formula  theory  remark  electron Schottky barrier [eV]  hole Schottky barrier [eV]
rhombohedral Ti2O3(11-20) deposited on trigonal Te(10-10)  r2SCAN+rVV10 with HSE06 band edges  this method failed a lab check: a barrier's change between two metals on one substrate  0.26  0.16
Cr(110) contact to monolayer WSi2N4  r2SCAN+rVV10 with HSE06 band edges  this method failed a lab check: a barrier's change between two contacts, against spectra  0.448  2.246